bare (0001)-oriented ruthenium surface, surface Ru atom (bonded to 9 Ru, and to Cl and W of the adsorbate; 0.1 Å above the adsorbate-free surface's top heavy atom; one of 2 alike) beside reacted WCl6 (split into Cl4W (on Ru) and 2 × Cl (on Ru)), coverage 0.99 per nm² | r²SCAN+rVV10 (remark: other products may be lower) | minimum Ru–Ru bond length 2.59 angstrom | upper end of the Ru–Ru bond-length range 2.81 angstrom | Ru–Cl bond length to the adsorbate 2.41 angstrom | Ru–W bond length to the adsorbate 2.74 angstrom